DFT results

a-InGaZnO4 (low density, 5.53 g/cc), Ga atom (bonded to 5 O at 1.83 to 2.11 Å), pristine structure from quench run 2 by r2SCAN with semicore states (remark: such values missed their lab check; a learned potential made the glass) → NQCC C_Q for Ga-71 22.7 MHz